DFT results

- reaction CH3CH(CH3)OH* → CH3CH(CH3)O* + H* on Rh(111) precovered with 1.3 hfac per nm², 1.57 nm² cell, hfac: hexafluoroacetylacetonate: r²SCAN+rVV10//rev-vdW-DF2 (remark: the same calculation in rev-vdW-DF2 missed its lab check on clean surfaces' barriers; the barrier may be too high, as the path starts above the reactants' lowest state; the slab's lower magnetic state isn't used) activation barrier from the adsorbed reactant 1.22 eV